With EAM (force field), we obtain for the Ag-Pt-Cu-Al compound AgPtCuAl5 (No. 99) (-1.5% [001] uniaxial strain) (remark: doubtful: it relaxed to a cell whose proportions differ from the given one's by over 8%) a volume per atom of 15.6 Å^3/atom.